Within dielectric-dependent r2SCAN hybrid on r2SCAN geometries, O on C's site at the Frank partial of interstitial type in C in Fd-3m (Burgers vector 1/3⟨111⟩, line along ⟨110⟩, fault plane (111), core structure: 5/7 ring, with every atom fourfold, one defect per 10.1 Å of line) (remark: the same calculation in r2SCAN missed its lab check in Si) is found to have a binding energy to the dislocation (positive if they attract, charge 0) of 4.76 eV.
Within HSE06 ΔSCF on r2SCAN+rVV10 geometries, a Ru atom (in O4Ru; bonded to 4 O, and to N of the surface) of reacted RuO4 (split into O3Ru (on Ga and N) and O (on Ga)) on bare GaN(10-10) surface (coverage 1.01 per nm²) (remark: its lab check passed, but had no case like this; its calibration, in a metal, may not carry over; other products may be lower; less sure, as electrons probably drifted into a level that the hole pulls down; functionals disagree widely; less sure for a transition metal in a compound) is found to have a core-level Ru 3d5/2 binding energy (from the vacuum level of the adsorbate-free surface, calibrated to one measured line) of 289.62 eV.
the reaction NiCp(NO)* → Ni(NO)* + (Cp)* on Ni/Si-terminated NiSi(010) (axes b < a < c) was studied in harmonic transition-state theory on r2SCAN+rVV10//rev-vdW-DF2 (remark: the same calculation in rev-vdW-DF2 missed its lab check on barriers; no saddle, and the path may rise further), where its log10 of the forward rate constant in s⁻¹ (200 °C) equals 3.1, its log10 of the forward rate constant in s⁻¹ (300 °C) equals 4.9, its log10 of the forward rate constant in s⁻¹ (400 °C) equals 6.1, its log10 of the backward rate constant in s⁻¹ (300 °C, per site at unit coverages) equals 0.4 and its log10 of the reaction probability per collision from the gas (300 °C) equals 0.0.
Within RPBE, a single Mg adatom at a close-packed step of Al(100) is found to have an energy at the step's foot relative to the terrace of -0.238 eV.
Within RPBE, interstitial H at the coincidence interface of NiAl(110) with N-terminated wurtzite AlN(000-1) (one solute atom per 0.93 nm², matched at 8:11 surface cells, rotated by 12.4°, AlN strained by 3.7% and -2.7%) (remark: the same calculation in r2SCAN missed its lab check; an idealized interface, with no sites tried inside the AlN; the conductor would break within itself first; includes a transfer of charge that parted faces wouldn't have) is found to have a Rice-Wang change in the work of separation per solute atom (negative if embrittling) (solute on the AlN fracture surface) of -2.38 eV.
Vacancy-mediated migration of cadmium in tetragonal CuAl2 in I4/mcm (on Al's site, paired with a vacancy of Al) was studied in RPBE on r2SCAN geometries (remark: not checked against measurements), where its solute-vacancy binding energy (positive if they attract) equals 0.50 eV.
the product complex of the gas-phase oxygen transfer Ir(CH2CHCH2)(CO)2 + N2O → IrO(CH2CHCH2)(CO)2 + N2 (singlet) was studied in ωB97X-D3(BJ) (remark: spin-contaminated), where its N-O distance (bond that the reaction breaks) equals 3.46 Å, its N-O Mayer bond order (bond that the reaction breaks) equals 0.00, its Ir-O distance (bond that the reaction forms) equals 2.01 Å and its Ir-O Mayer bond order (bond that the reaction forms) equals 0.82.
A surface F atom (bonded to Al, and to Al of the adsorbate; 0.3 Å above the adsorbate-free surface's top heavy atom) beside intact adsorbed AlMe2(OiPr) on am-Al2O3 with a surface F concentration of 7.2 at./nm² (coverage 0.90 per nm²) was studied in HSE06 ΔSCF on r2SCAN+rVV10 geometries (remark: its lab check passed, but had no case like this; one small patch, and a learned potential made the glass; the surface is metastable, as it has a lower form; a bond of the surface opens), where its core-level F 1s binding energy (from the vacuum level of the adsorbate-free surface, calibrated to one measured line) equals 693.27 eV.
C on Si's site next to a vacancy of Si in 4H-SiC in P63mc (on the hexagonal site of Si and the quasi-cubic site of Si, net spin 2 μB at charge 0 and 3 μB at charge -1, in a metastable form at charge 0) was studied in HSE06 (remark: may be a broken-symmetry spin state; the spin is unsure), where its transition level above valence band (0/-1) equals 1.31 eV and its transition level below conduction band (0/-1) equals 1.83 eV.
Within r2SCAN, Cd solute in hexagonal Pd2Si in P-62m (rich limits set by the pure elements or spontaneous vacancies, ignoring other compounds) (remark: not checked against measurements; this route is in doubt) is found to have an equilibrium activation energy of diffusion as an interstitial, from its most stable site (Pd-rich) of 5.55 eV and an equilibrium activation energy of diffusion as an interstitial, from its most stable site (Si-rich) of 4.41 eV.
Sc in place of one Mo atom 1.7 Å below the Si-terminated hexagonal MoSi2(10-11) surface was studied in BEEF-vdW on rescaled rev-vdW-DF2 geometries (remark: the same calculation in rev-vdW-DF2 missed its lab check on pure metals), where its substitution energy (Sc taken from solid Sc, Mo returned to solid Mo) equals -0.28 eV and its segregation energy (from the like site 4.6 Å deep, negative if this site is favored) equals -0.85 eV.
The complex formed by a tungsten-for-hafnium substitution and an oxygen vacancy defect in monoclinic HfO2 in P21/c (charge -1, spin 3/2, on the O site with 3 Hf at a mean 2.08 Å, about C1 symmetry, nucleus: O with 1 W at 2.13 Å and 3 Hf at 2.13 to 2.21 Å, 2.13 Å from the atom with the most spin) was studied in HSE06, where its isotropic ¹⁷O hyperfine coupling a equals -2.26 MHz, its axial ¹⁷O hyperfine coupling b (A∥ = a + 2b) equals 2.63 MHz, its quadrupole coupling eQVzz/h of ¹⁷O equals -1.60 MHz, its field-gradient asymmetry η equals 0.51, its net spin on the atom (in its Voronoi cell) equals 0.136 electrons and its net s spin on the atom (in its PAW sphere) equals 0.001 electrons.